Simulation summary

Formula & Symmetry & Theory & Result \\
\hline
ScRh$_{3}$B & Pm-3m & r²SCAN & scandium 3d occupation number per atom 1.6; DOS-weighted average of E − E$_{F}$ over occupied Sc 3d states -2.41 eV; rhodium 4d occupation number per atom 8.3; DOS-weighted average of E − E$_{F}$ over occupied Rh 4d states -2.76 eV; boron 2p occupation number per atom 2.4; DOS-weighted average of E − E$_{F}$ over occupied B 2p states -4.63 eV \\
BaCa3Pd8 & P3m1 & r²SCAN & barium 5p occupation number per atom 5.9; DOS-weighted average of E − E$_{F}$ over occupied Ba 5p states -13.48 eV; palladium 4d occupation number per atom 9.5; DOS-weighted average of E − E$_{F}$ over occupied Pd 4d states -2.68 eV \\
Li$_{4}$PbCrO$_{6}$ & C2 & r²SCAN & lead 6s occupation number per atom 0.9; lead 6s band centre (filled states only, valence band top at zero) -7.49 eV; lead 6p occupation number per atom 0.9; lead 6p band centre (filled states only, valence band top at zero) -4.26 eV; chromium 3d occupation number per atom 3.9; chromium 3d band centre (filled states only, valence band top at zero) -2.82 eV \\
MgBeTe$_{2}$ & Pmn2$_{1}$ & r2SCAN+rVV10 & tellurium 5s occupation number per atom 1.6; tellurium 5s band centre (filled states only, valence band top at zero) -10.66 eV; tellurium 5p occupation number per atom 4.7; tellurium 5p band centre (filled states only, valence band top at zero) -2.17 eV \\
Ag$_{3}$Au$_{3}$Sn$_{2}$ & C2/m & r²SCAN & silver 4d occupation number per atom 9.8; DOS-weighted average of E − E$_{F}$ over occupied Ag 4d states -4.95 eV; gold 5d occupation number per atom 9.7; DOS-weighted average of E − E$_{F}$ over occupied Au 5d states -4.64 eV; tin 5s occupation number per atom 1.7; DOS-weighted average of E − E$_{F}$ over occupied Sn 5s states -7.15 eV \\
ScFeCo2 & R-3m & r²SCAN & scandium 3d occupation number per atom 1.9; DOS-weighted average of E − E$_{F}$ over occupied Sc 3d states -2.16 eV; iron 3d occupation number per atom 6.7; DOS-weighted average of E − E$_{F}$ over occupied Fe 3d states -2.90 eV; cobalt 3d occupation number per atom 7.8; DOS-weighted average of E − E$_{F}$ over occupied Co 3d states -2.52 eV \\
BaIn$_{4}$Sn$_{3}$ & P4/mmm & r²SCAN & tin 5s occupation number per atom 1.4; DOS-weighted average of E − E$_{F}$ over occupied Sn 5s states -7.49 eV; tin 5p occupation number per atom 2.8; DOS-weighted average of E − E$_{F}$ over occupied Sn 5p states -3.07 eV \\
Ba$_{3}$LaAg$_{4}$ & Pm & r²SCAN & barium 5p occupation number per atom 6.0; DOS-weighted average of E − E$_{F}$ over occupied Ba 5p states -14.30 eV; lanthanum 5d occupation number per atom 2.4; DOS-weighted average of E − E$_{F}$ over occupied La 5d states -1.43 eV; lanthanum 4f occupation number per atom 0.1; DOS-weighted average of E − E$_{F}$ over occupied La 4f states -1.97 eV \\